Computed values

trigonal Na2CoAgH6 (space group P-3m1); r2SCAN with spin–orbit coupling; r2SCAN gap with SOC: 1.93 eV
rhombohedral Sr3La3ScTe8 (space group R-3m); HSE06; calculated band-gap energy: 0.00 eV
orthorhombic MgCdPtO4 (space group Imma); HSE06; calculated smallest direct band-gap energy Eg,dir: 2.67 eV; calculated electronic band gap Eg with SOC included: 2.69 eV; calculated direct gap Eg,dir with spin-orbit coupling included: 2.69 eV
LiPbLuSe3 (space group C2/m); r2SCAN; heat of formation: -1.45 eV/atom